Simulation summary

crystal; functional; remark; result
GaPb gate on amorphous ZrO2; r2SCAN with HSE06 band edges; "a learned potential made the glass; doubtful"; hole injection barrier 3.81 eV
film of amorphous Sc0.8Ti0.2O1.6 on 4H-SiC; r2SCAN with hybrid band edges; a learned potential made the glass; VBO (4H-SiC relative to Sc0.8Ti0.2O1.6) 2.15 eV
Pd (100)–PbI2 monolayer interface; r2SCAN+rVV10 with HSE06 band edges; "the sheet didn't stay whole; this method failed a lab check: a barrier's change between two contacts, against spectra"; hole injection barrier 1.63 eV
HfSi2 (021) [Cmcm]/PbS (111) [Fm-3m] stack, coincidence cell 2; r2SCAN+rVV10 with HSE06 band edges; this method failed a lab check: a barrier's change between two metals on one substrate; hole injection barrier 0.00529 eV
film of amorphous Al0.9Si0.1O1.55 on GaN; r2SCAN with hybrid band edges; a learned potential made the glass; VBO (GaN relative to Al0.9Si0.1O1.55) 1.67 eV
NbSn on amorphous HfO2; r2SCAN with HSE06 band edges; "a learned potential made the glass; doubtful"; hole injection barrier 3.58 eV
AlHf on amorphous ZrO2; r2SCAN with HSE06 band edges; "a learned potential made the glass; doubtful"; hole injection barrier 4.13 eV
MgTi gate on amorphous HfO2; r2SCAN with HSE06 band edges; "a learned potential made the glass; doubtful"; hole injection barrier 4.41 eV
Ag (111) [Fm-3m]/PoO2 (111) [Fm-3m] stack; r2SCAN+rVV10 with HSE06 band edges; this method failed a lab check: a barrier's change between two metals on one substrate; hole injection barrier 2.56 eV
amorphous Ge0.9Si0.1O1.71N0.19 on GaN; r2SCAN with hybrid band edges; a learned potential made the glass; VBO (GaN relative to Ge0.9Si0.1O1.71N0.19) 1.93 eV
Mo3Ni gate on amorphous Al2O3; r2SCAN with HSE06 band edges; "a learned potential made the glass; doubtful"; hole injection barrier 4.18 eV
film of amorphous Zr0.7Al0.3O1.59N0.18 on GaN; r2SCAN with hybrid band edges; a learned potential made the glass; VBO (GaN relative to Zr0.7Al0.3O1.59N0.18) 0.556 eV
Ta gate on amorphous SiO2; r2SCAN with HSE06 band edges; "a learned potential made the glass; doubtful"; hole injection barrier 5.21 eV
Pm-3m RuAl(110) on I4/mmm Bi2O2Te(103); r2SCAN+rVV10 with HSE06 band edges; this method failed a lab check: a barrier's change between two metals on one substrate; hole injection barrier 0.496 eV
Pm-3m CuAu3(110) on Fm-3m PoO2(110); r2SCAN+rVV10 with HSE06 band edges; this method failed a lab check: a barrier's change between two metals on one substrate; hole injection barrier 2.16 eV
AuBi gate on amorphous ZrO2; r2SCAN with HSE06 band edges; "a learned potential made the glass; doubtful"; hole injection barrier 3.55 eV